Simulation summary

A Zn atom (bonded to 4 O; 3.82 Å from the defect) at an O vacancy (charge 0; the missing O was bonded to 4 Zn; nearest metals Zn at 1.7 Å, Zn at 1.8 Å, Zn at 1.9 Å, Zn at 2.1 Å and Zn at 3.2 Å) in amorphous InZnO_x (In/Zn = 1/5) was studied in r2SCAN meta-GGA (remark: not checked against measurements; a learned potential made the glass; it may ionize in a larger cell; with the core hole its sign may differ), where its Zn 1s binding energy shift in the initial-state approximation, relative to the Zn mean in the pristine film equals 0.08 eV and its ΔE_B(Zn 1s, initial state) with respect to the same site in the defect-free cell equals 0.00 eV. A Zn atom (bonded to 4 O; 3.65 Å from the defect) at an O vacancy holding one H (charge -1; as H on metal; the missing O was bonded to 2 In and 2 Zn; nearest metals In at 2.2 Å, In at 2.3 Å, Zn at 2.4 Å, Ga at 2.9 Å and Zn at 3.0 Å) in amorphous In-Ga-Zn-O (In:Ga:Zn = 2:1:3) was studied in r2SCAN meta-GGA (remark: not checked against measurements; a learned potential made the glass; it may ionize in a larger cell; metals trap two of the electrons, and in HSE06 such forms are almost never as stable as charge +1; without the cell's charged background, about 0.2 eV higher per unit of positive charge; with the core hole its sign may differ), where its Zn 1s binding energy shift in the initial-state approximation, relative to the Zn mean in the pristine film equals 0.27 eV and its ΔE_B(Zn 1s, initial state) with respect to the same site in the defect-free cell equals 0.04 eV. Within r2SCAN meta-GGA, a Zn atom (bonded to 5 O; 2.93 Å from the defect) at an O vacancy holding one H (charge -1; as H on metal; the missing O was bonded to 1 In, 1 Ga and 2 Zn; nearest metals In at 1.6 Å, Ga at 1.6 Å, Zn at 2.5 Å, Ga at 2.9 Å and Zn at 2.9 Å) in amorphous In-Ga-Zn oxide (In:Ga:Zn = 1:1:2) (remark: not checked against measurements; a learned potential made the glass; metals trap two of the electrons, and in HSE06 such forms are almost never as stable as charge +1; without the cell's charged background, about 0.2 eV higher per unit of positive charge; with the core hole its sign may differ) is found to have a Zn 1s binding energy shift in the initial-state approximation, relative to the Zn mean in the pristine film of 0.04 eV and a ΔE_B(Zn 1s, initial state) with respect to the same site in the defect-free cell of -0.10 eV. A Zn atom (bonded to 5 O; 2.69 Å from the defect) at an O vacancy holding two H (charge +2; as one H on metal and a hydroxyl; the missing O was bonded to 3 In and 1 Zn; nearest metals In at 2.2 Å, In at 2.4 Å, Zn at 2.5 Å, In at 3.1 Å and In at 3.2 Å) in amorphous In-Ga-Zn-O (In:Ga:Zn = 1:3:6) was studied in r2SCAN meta-GGA (remark: not checked against measurements; a learned potential made the glass; without the cell's charged background, about 0.2 eV higher per unit of positive charge; with the core hole its sign may differ), where its Zn 1s binding energy shift in the initial-state approximation, relative to the Zn mean in the pristine film equals -0.18 eV and its ΔE_B(Zn 1s, initial state) with respect to the same site in the defect-free cell equals 0.27 eV. A Zn atom (bonded to 4 O; 2.55 Å from the defect) at interstitial H (charge +1; as a hydroxyl; nearest metals Zn at 2.5 Å, Zn at 2.6 Å, Zn at 2.6 Å, Zn at 2.7 Å and Zn at 2.7 Å) in amorphous GaZnO_x (Ga/Zn = 1/5) was studied in r2SCAN meta-GGA (remark: not checked against measurements; a learned potential made the glass; includes a lasting rearrangement of the glass; without the cell's charged background, about 0.2 eV higher per unit of positive charge; with the core hole its sign may differ), where its Zn 1s binding energy shift in the initial-state approximation, relative to the Zn mean in the pristine film equals 0.46 eV and its ΔE_B(Zn 1s, initial state) with respect to the same site in the defect-free cell equals 0.16 eV. Within r2SCAN meta-GGA, a Zn atom (bonded to 4 O; 2.91 Å from the defect) at an O vacancy (charge +2; the missing O was bonded to 2 In and 2 Zn; nearest metals Zn at 2.1 Å, Zn at 2.5 Å, In at 2.5 Å, Zn at 2.9 Å and In at 2.9 Å) in amorphous InZnO_x (In/Zn = 1/3) (remark: not checked against measurements; a learned potential made the glass; includes a lasting rearrangement of the glass; without the cell's charged background, about 0.2 eV higher per unit of positive charge; with the core hole its sign may differ) is found to have a Zn 1s binding energy shift in the initial-state approximation, relative to the Zn mean in the pristine film of 0.01 eV and a ΔE_B(Zn 1s, initial state) with respect to the same site in the defect-free cell of -0.13 eV. A Zn atom (bonded to 4 O; 3.23 Å from the defect) at an O vacancy (charge 0; the missing O was bonded to 2 Ga and 1 Zn; nearest metals Ga at 1.4 Å, Zn at 1.8 Å, Ga at 2.0 Å, Zn at 3.1 Å and Zn at 3.2 Å) in amorphous GaZnO_x (Ga/Zn = 1/1) was studied in r2SCAN meta-GGA (remark: not checked against measurements; a learned potential made the glass; with the core hole its sign may differ), where its Zn 1s binding energy shift in the initial-state approximation, relative to the Zn mean in the pristine film equals 0.30 eV and its ΔE_B(Zn 1s, initial state) with respect to the same site in the defect-free cell equals 0.40 eV. Within r2SCAN meta-GGA, a Zn atom (neighbours O at 1.83, 1.90 and 1.91 Å; nearest metal Ga at 2.82 Å; 2.56 Å from the defect) at an O vacancy (charge +2; the missing O was bonded to 4 Zn; nearest metals Zn at 2.5 Å, Zn at 2.6 Å, Zn at 2.6 Å, Zn at 2.9 Å and Zn at 3.0 Å) in amorphous In-Ga-Zn-O (In:Ga:Zn = 5:1:6) (remark: not checked against measurements; a learned potential made the glass; without the cell's charged background, about 0.2 eV higher per unit of positive charge; with the core hole its sign may differ) is found to have a Zn 1s binding energy shift in the initial-state approximation, relative to the Zn mean in the pristine film of 0.82 eV and a ΔE_B(Zn 1s, initial state) with respect to the same site in the defect-free cell of 1.19 eV. A Zn atom (bonded to 3 O and 1 H; to 4 O without the defect; 1.75 Å from the defect) at an O vacancy holding one H (charge -1; as H on metal; the missing O was bonded to 2 Ga and 1 Zn; nearest metals Ga at 1.6 Å, Zn at 1.8 Å, Ga at 3.1 Å, Zn at 3.4 Å and Ga at 3.5 Å) in amorphous Ga-Zn oxide (Ga:Zn = 2:1) was studied in r2SCAN meta-GGA (remark: not checked against measurements; a learned potential made the glass; metals trap two of the electrons; without the cell's charged background, about 0.2 eV higher per unit of positive charge; with the core hole its sign may differ), where its Zn 1s binding energy shift in the initial-state approximation, relative to the Zn mean in the pristine film equals 0.18 eV and its ΔE_B(Zn 1s, initial state) with respect to the same site in the defect-free cell equals 0.64 eV. Within r2SCAN meta-GGA, a Zn atom (bonded to 4 O; 3.11 Å from the defect) at an O vacancy holding one H (charge +1; as H on metal; the missing O was bonded to 3 In; nearest metals In at 2.0 Å, In at 2.0 Å, In at 2.2 Å, Zn at 3.3 Å and In at 3.6 Å) in amorphous InZnO_x (In/Zn = 5/1) (remark: not checked against measurements; a learned potential made the glass; without the cell's charged background, about 0.2 eV higher per unit of positive charge; with the core hole its sign may differ) is found to have a Zn 1s binding energy shift in the initial-state approximation, relative to the Zn mean in the pristine film of 0.15 eV and a ΔE_B(Zn 1s, initial state) with respect to the same site in the defect-free cell of 0.13 eV. A Zn atom (neighbours O at 1.88, 1.93, 2.04 and 2.09 Å; nearest metal Ga at 2.93 Å; 2.67 Å from the defect) at an O vacancy (charge +2; the missing O was bonded to 2 Ga and 1 Zn; nearest metals Ga at 2.0 Å, Ga at 2.3 Å, Ga at 2.6 Å, Zn at 2.7 Å and In at 3.4 Å) in amorphous In-Ga-Zn-O (In:Ga:Zn = 1:4:1) was studied in r2SCAN meta-GGA (remark: not checked against measurements; a learned potential made the glass; includes a lasting rearrangement of the glass; without the cell's charged background, about 0.2 eV higher per unit of positive charge; with the core hole its sign may differ), where its Zn 1s binding energy shift in the initial-state approximation, relative to the Zn mean in the pristine film equals 0.31 eV and its ΔE_B(Zn 1s, initial state) with respect to the same site in the defect-free cell equals 0.62 eV. Within r2SCAN meta-GGA, a Zn atom (bonded to 5 O; to 4 O without the defect; 3.44 Å from the defect) at interstitial H (charge -1; as H on metal; nearest metals In at 1.8 Å, Zn at 1.9 Å, Zn at 2.1 Å, In at 2.9 Å and In at 2.9 Å) in amorphous In-Zn oxide (In:Zn = 1:2) (remark: not checked against measurements; a learned potential made the glass; usually not the lowest form at this charge; without the cell's charged background, about 0.2 eV higher per unit of positive charge; with the core hole its sign may differ) is found to have a Zn 1s binding energy shift in the initial-state approximation, relative to the Zn mean in the pristine film of -0.03 eV and a ΔE_B(Zn 1s, initial state) with respect to the same site in the defect-free cell of -0.40 eV. A Zn atom (bonded to 4 O; 3.40 Å from the defect) at an O vacancy holding one H (charge +1; as H on metal; the missing O was bonded to 2 Ga and 2 Zn; nearest metals Ga at 1.8 Å, Ga at 1.9 Å, Zn at 2.5 Å, Zn at 2.7 Å and Zn at 3.3 Å) in amorphous In-Ga-Zn oxide (In:Ga:Zn = 1:1:4) was studied in r2SCAN meta-GGA (remark: not checked against measurements; a learned potential made the glass; includes a lasting rearrangement of the glass; without the cell's charged background, about 0.2 eV higher per unit of positive charge; with the core hole its sign may differ), where its Zn 1s binding energy shift in the initial-state approximation, relative to the Zn mean in the pristine film equals -0.10 eV and its ΔE_B(Zn 1s, initial state) with respect to the same site in the defect-free cell equals 0.01 eV. Within r2SCAN meta-GGA, a Zn atom (bonded to 4 O; 3.65 Å from the defect) at an O vacancy (charge 0; the missing O was bonded to 2 Ga and 2 Zn; nearest metals Ga at 1.5 Å, Zn at 1.5 Å, Ga at 1.9 Å, Zn at 2.9 Å and Ga at 3.5 Å) in amorphous GaZnO_x (Ga/Zn = 1/2) (remark: not checked against measurements; a learned potential made the glass; with the core hole its sign may differ) is found to have a Zn 1s binding energy shift in the initial-state approximation, relative to the Zn mean in the pristine film of -0.03 eV and a ΔE_B(Zn 1s, initial state) with respect to the same site in the defect-free cell of -0.28 eV. A Zn atom (bonded to 4 O; 3.44 Å from the defect) at an O vacancy holding two H (charge 0; as two H on metals; the missing O was bonded to 2 In and 1 Ga; nearest metals Ga at 1.8 Å, In at 2.1 Å, In at 2.5 Å, Ga at 3.0 Å and Zn at 3.0 Å) in amorphous In-Ga-Zn-O (In:Ga:Zn = 2:3:1) was studied in r2SCAN meta-GGA (remark: not checked against measurements; a learned potential made the glass; with the core hole its sign may differ), where its Zn 1s binding energy shift in the initial-state approximation, relative to the Zn mean in the pristine film equals -0.42 eV and its ΔE_B(Zn 1s, initial state) with respect to the same site in the defect-free cell equals -0.03 eV. A Zn atom (with a share of the trapped electrons; neighbours O at 1.91, 2.03, 2.18 and 2.34 Å; nearest metal Zn at 2.44 Å; 2.59 Å from the defect) at interstitial H (charge -1; as a hydroxyl; nearest metals Zn at 2.6 Å, In at 2.6 Å, In at 2.9 Å, In at 2.9 Å and In at 3.0 Å) in amorphous In-Ga-Zn-O (In:Ga:Zn = 2:1:2) was studied in r2SCAN meta-GGA (remark: not checked against measurements; a learned potential made the glass; it may ionize in a larger cell; metals trap two of the electrons, and in HSE06 such forms are almost never as stable as charge +1; without the cell's charged background, about 0.2 eV higher per unit of positive charge; with the core hole its sign may differ), where its Zn 1s binding energy shift in the initial-state approximation, relative to the Zn mean in the pristine film equals 0.33 eV and its ΔE_B(Zn 1s, initial state) with respect to the same site in the defect-free cell equals 0.23 eV.